First-principles data

formula, functional, energy relative to the Pna21 phase [meV/atom]
chalcopyrite MgSiN2, PBEsol, 28.47
fluorite-type SiO2, LDA, 1091